C (carbon), two-dimensional crystal by HSE (remark: doubtful) → vacuum work function 4.3 eV